{"formula": "NiSn2 (010)", "sg": "No. 62", "case": "thickness t = 4.0 Å", "xc": "r2SCAN", "γ_surf [J/m2]": 0.85}
{"formula": "AsCsZn (11-20)", "sg": "No. 187", "case": "thickness t = 10.6 Å", "xc": "HSE06", "γ_surf [J/m2]": 0.29}
{"formula": "L12 Pt3Ti (311)", "case": "thickness t = 7.1 Å", "xc": "r2SCAN+SOC", "remark": "doubtful: it includes the strain energy of another functional's geometry", "γ_surf [J/m2]": 2.36}
{"formula": "SrPtTeO6", "sg": "P312", "case": "(11-20) surface, 7.9 Å film", "xc": "LDA", "remark": "doubtful: it includes the strain energy of another functional's geometry", "γ_surf [J/m2]": 1.74}
{"formula": "Ag2Al4Cu3Ti (010)", "sg": "No. 8", "case": "thickness t = 4.1 Å", "xc": "PBEsol", "γ_surf [J/m2]": 1.28}
{"formula": "Ir2NiO6", "sg": "P42/mnm", "case": "(001) surface, 13.9 Å film", "xc": "BEEF-vdW", "remark": "doubtful: it includes the strain energy of another functional's geometry", "γ_surf [J/m2]": 2.22}
{"formula": "Al3Rh2 (10-10)", "sg": "No. 164", "case": "thickness t = 10.8 Å", "xc": "r2SCAN+SOC", "remark": "doubtful: it includes the strain energy of another functional's geometry", "γ_surf [J/m2]": 2.07}
{"formula": "FLaO4Te (010)", "sg": "No. 12", "case": "thickness t = 7.6 Å", "xc": "LDA", "remark": "doubtful: it includes the strain energy of another functional's geometry", "γ_surf [J/m2]": 0.41}
{"formula": "FeGa3Sc3Sn2 (10-10)", "sg": "No. 189", "case": "thickness t = 18.0 Å", "xc": "LDA", "remark": "doubtful: it includes the strain energy of another functional's geometry", "γ_surf [J/m2]": 1.21}
{"formula": "CaIn2Ni2 (010)", "sg": "No. 12", "case": "thickness t = 7.9 Å", "xc": "HSE06", "remark": "doubtful: it includes the strain energy of another functional's geometry", "γ_surf [J/m2]": 1.01}
{"formula": "Ba2MgSn6 (10-10)", "sg": "No. 164", "case": "thickness t = 6.0 Å", "xc": "HISS", "remark": "doubtful: it includes the strain energy of another functional's geometry", "γ_surf [J/m2]": 0.41}
{"formula": "CoGeTe (001)", "sg": "No. 61", "case": "thickness t = 5.5 Å", "xc": "HISS+SOC", "remark": "doubtful: it includes the strain energy of another functional's geometry", "γ_surf [J/m2]": 0.84}
{"formula": "Ba2Se3 (010)", "sg": "No. 2", "case": "thickness t = 4.9 Å", "xc": "PET-OMat-S+D3(BJ) (machine-learned potential)", "γ_surf [J/m2]": 0.57}
{"formula": "AgRuScZr (110)", "sg": "No. 99", "case": "thickness t = 4.5 Å", "xc": "PBEsol", "γ_surf [J/m2]": 1.47}
{"formula": "hexagonal perovskite RbCoCl3", "sg": "P63/mmc", "case": "(11-20) surface, 13.8 Å film", "xc": "r2SCAN", "γ_surf [J/m2]": 0.15}
{"formula": "Ag4In5", "sg": "C2/m", "case": "(100) surface, 15.0 Å film", "xc": "PET-OMat-S (machine-learned potential)", "γ_surf [J/m2]": 0.51}